First-principles data

We ran hybrid DFT (HSE06) on the (110) surface of Ti2CrIr in Fm-3m (4.3 Å film) and found that its workfunction is 4.4 eV.
We ran DFT (r2SCAN) on Sr₂NiCu₃Si₂ in P3m1 and found that its electronic density of states near the Fermi level (within about 0.2 eV) is 0.378 states/eV per atom.
We ran DFT (r2SCAN) on the (112̄0) surface plane of Ba₂Rh in P3̄m1 (t_film = 8.8 Å) and found that its mean nearest-neighbour distance is 2.800 Å, its film thickness t from the outermost nuclear positions is 6.958 Å and its minimum atomic pair distance r_min is 2.662 Å.
When a nanosheet of HfZr₂S₆ in P3̄1m (N = 2 layers) is calculated with rev-vdW-DF2, the ionization potential is 6.5 eV.
When a neutral Ti vacancy (7-fold site) in Zr3Ti4NiSi8 in Pm (32-atom cell) is calculated with DFT (PBEsol), the electronic density of states near the Fermi level (within about 0.4 eV) is 0.533 states/eV per atom.
We ran DFT (r2SCAN) on Rb2OsF2Cl4 in C2/m and found that its calculated largest energy gap near the Fermi level is 0.940 eV and its calculated E_gap (HOMO-LUMO) is 0.925 eV.
We ran DFT (PBEsol) on YNbSi in I4/mmm and found that its electronic density of states near the Fermi level (within about 0.2 eV) is 1.125 states/eV per atom.
We ran r²SCAN+SOC on Bi substituting for Ga in V2GaC in P63/mmc (1 in 8) and found that its electronic density of states near the Fermi level (within about 0.4 eV) is 0.614 states/eV per atom.